Calculated properties

- AlIr4Si2SnSr4 (space group I4mm): HSE formation energy -0.7 eV/atom
- BaPt2Ga2 (space group I4/mmm): LDA (remark: doubtful: it includes the strain energy of another functional's geometry) formation energy -0.7 eV/atom